Computed values

Q: What does r2SCAN give for Ta4NiSi (I422)?
A: The states at Fermi level with spin-orbit coupling is 0.48 per eV per atom and the cohesive energy with spin-orbit coupling is 7.05 eV/atom.

Task: estimate the r2SCAN+rVV10 result for CaY₂Bi₂ (#127).
Answer: states at Fermi level with spin-orbit coupling 0.27 per eV per atom

Task: estimate the r2SCAN+rVV10 result for Ni₅IrSe₁₂ (#12).
Answer: states at Fermi level with spin-orbit coupling 0.25 per eV per atom

Task: estimate the r2SCAN result for MnHf₄S₈ (#166).
Answer: states at Fermi level with spin-orbit coupling 0.28 per eV per atom and cohesive energy with spin-orbit coupling 5.57 eV/atom